Simulation summary

compound & space group & case & method & remark & result \\
\hline
CaYAu$_2$Ga$_4$ intermetallic & Amm2, orthorhombic & neutral gold on the calcium site, 32 atoms per supercell & hybrid DFT (HSE06) & - & average DOS within approximately ±0.4 eV of the Fermi level 0.245 states/eV per atom \\
ordered Ba$_{0.5}$Ca$_{0.5}$ & P4/nmm, tetragonal & (101) surface plane, film thickness 8.3 Å & WC & - & average DOS within approximately ±0.2 eV of the Fermi level 1.683 states/eV per atom \\
zirconium palladium arsenide ZrPd$_7$As$_2$ & I4/mmm, tetragonal & tantalum incorporated on the zirconium sublattice, 1/5 substitution & DFT (r2SCAN) & - & average DOS within approximately ±0.4 eV of the Fermi level 0.440 states/eV per atom \\
ScPd$_{14}$Zn intermetallic & P4/mmm, tetragonal & neutral vacancy on the palladium sublattice (site 2 of 5), 32 atoms per supercell & DFT (r2SCAN) & - & average DOS within approximately ±0.4 eV of the Fermi level 1.010 states/eV per atom \\
NbCo2Ga & Fm-3m & In substituting for Ga, 1 in 8 & DFT (r2SCAN) & - & average DOS within approximately ±0.4 eV of the Fermi level 0.265 states/eV per atom; spin polarization near E$_F$ 70.17 %; total magnetization of the cell 16 Bohr magnetons; maximum atom-resolved spin moment 1.176 Bohr magnetons \\
ordered Cs$_{0.375}$Na$_{0.625}$Te & Cm, monoclinic & - & SG4 & - & enthalpy of formation -0.7 eV/atom \\
Sc$_3$MnRu$_2$ intermetallic & P4/mmm, tetragonal & - & DFT-PBEsol & - & average DOS within approximately ±0.4 eV of the Fermi level 0.786 states/eV per atom; spin polarization near E$_F$ -38.02 %; maximum atom-resolved spin moment 3.025 Bohr magnetons \\
iron pernitride (FeN$_2$) & Pnnm, orthorhombic & - & DFT (r2SCAN) & doubtful: it relaxed to a cell whose proportions differ from the given one's by over 8% & theoretical energy band gap 0.0 eV \\
lead tin bromide Pb$_2$SnBr$_6$ & R$\bar{3}$m, rhombohedral & - & rVV10 & - & unit-cell edge length a 4.426 Å; c-axis length 55.83 Å \\
Ag5BiTe6 & C2/m & (010) surface, 18.6 Å film & DFT-PBEsol & - & work function Φ 4.8 eV \\
scandium bismuth telluride ScBiTe$_3$ & R3m, rhombohedral & 2D slab, 1-layer & HSE06+D3 & doubtful & electron affinity 4.5 eV \\
AgSn intermetallic & I4/m, tetragonal & (100) surface plane, film thickness 10.6 Å & DFT (LDA) & doubtful: it includes the strain energy of another functional's geometry & surface formation energy 0.8 J/m^2 \\
La$_{13}$Zn$_2$ intermetallic & P$\bar{1}$, triclinic & cadmium incorporated on the zinc sublattice, 1/4 substitution & SevenNet-0 (machine-learned potential) & doubtful: it relaxed to a cell whose proportions differ from the given one's by over 8% & ΔE$_{sub}$ -0.1 eV \\
RbAgS3 & C2/c & (001) surface, 14.0 Å film & DFT-PBEsol & - & theoretical direct band gap 1.357 eV \\
chalcopyrite silver aluminum diselenide & I$\bar{4}$2d, tetragonal & rhenium incorporated on the aluminum sublattice, 1/8 substitution & hybrid DFT (HSE06) & - & theoretical energy gap between occupied and unoccupied states 1.092 eV \\
NiCu$_2$Al intermetallic & I$\bar{4}$m2, tetragonal & (100) surface plane, film thickness 7.2 Å & DFT-PBEsol & - & surface formation energy 2.0 J/m^2 \\
cobalt gallium germanide CoGaGe & P4/nmm, tetragonal & - & hybrid DFT (HSE06) & - & average DOS within approximately ±0.2 eV of the Fermi level 0.246 states/eV per atom; spin polarization near E$_F$ -3.54 %; maximum atom-resolved spin moment 0.963 Bohr magnetons \\
yttrium palladium aluminum silicide Y$_3$PdAl$_3$Si$_2$ & - & thin film exposing the (10$\bar{1}$0) face, ≈12-Å-thick layer, indices in the ordered crystal's lattice basis & DFT-PBEsol & - & theoretical energy band gap 0.0 eV \\
KMnCl3 & P21/m & neutral F interstitial, 30-atom cell & HISS & not the ground state & theoretical largest eigenvalue gap in the neighborhood of the Fermi level 2.889 eV; theoretical energy gap between occupied and unoccupied states 1.456 eV; total magnetization of the cell 29 Bohr magnetons; maximum atom-resolved spin moment 4.542 Bohr magnetons \\
calcium copper antimonide CaCuSb & P6$_3$/mmc, hexagonal & (11$\bar{2}$0) surface plane, film thickness 8.8 Å & DFT-PBEsol & - & ionization energy 4.0 eV \\
Ta$_5$Zn intermetallic & P2/m, monoclinic & - & DFT (r2SCAN) & - & volume 17 Å³ per atom \\
ordered Mg$_{0.5}$Hg$_{0.5}$Se & I$\bar{4}$2d, tetragonal & (110) surface plane, film thickness 8.5 Å & TASK & - & ionization energy 6.1 eV \\
LaPt3Al2 & P6/mmm & Pb substituting for Al, 1 in 12 & DFT (r2SCAN) & - & unit-cell edge length a 5.657 Å; c-axis length 4.006 Å; average distance from the impurity site to the 6 nearest atoms 2.743 Å; lattice volume change on a per-atom basis 1.986 % \\
Sc$_6$GeS$_5$ & C2/m, monoclinic & selenium incorporated on the sulfur sublattice (site 3 of 3), 1/20 substitution & MACE-MPA-0 (machine-learned potential) & - & ΔE$_{sub}$ 0.6 eV \\
W$_3$Ir intermetallic & Pm$\bar{3}$n, cubic & - & hybrid DFT (HSE06) & - & enthalpy of formation 0.0 eV/atom \\
ZrIr$_2$Pd intermetallic & P4/mmm, tetragonal & neutral palladium on the zirconium site, pure-element reservoirs, 32-atom supercell & r²SCAN+SOC & - & E$_f$ 4.3 eV \\
LaLuCu$_2$O$_2$Se$_2$ & P4mm, tetragonal & chlorine incorporated on the oxygen sublattice, 1/8 substitution & r²SCAN+D3(BJ)-ATM & - & ΔE$_{sub}$ 5.1 eV \\
SrB2C2 & P4/mbm & (100) surface, 10.8 Å film & DFT (r2SCAN) & - & surface formation energy 1.9 J/m^2 \\
C14 Laves phase Na$_2$Ba & - & indium incorporated on the sodium sublattice (site 1 of 2), 1/24 substitution & DFT-PBEsol & - & average DOS within approximately ±0.4 eV of the Fermi level 0.807 states/eV per atom \\
CrIr$_5$ intermetallic & Amm2, orthorhombic & (110) surface plane, film thickness 4.6 Å & PBEsol+DMFT & - & highest long-lived on-site d-electron moment in the paramagnetic (PM) phase 1.294 Bohr magnetons; maximum short-time (τ = 0) d-shell moment 2.502 Bohr magnetons; ratio of the quasiparticle effective mass to the band mass 1.269 \\
HfSSe & - & neutral selenium on the hafnium site (next to 2 S and 4 Se) in a sheet, 36 atoms per supercell & DFT-PBEsol & - & electron affinity 5.1 eV \\
Mg$_5$La$_2$Y intermetallic & I4/mmm, tetragonal & - & PET-MAD-S 1.6 (machine-learned potential) & - & lowest optical phonon frequency at Γ (imaginary shown as negative) 69.67 cm^-1 \\